First-principles data

At the DFT (r2SCAN) level, Nd2O2Te (space group I4/mmm) shows a formation energy of -3.17 eV per atom.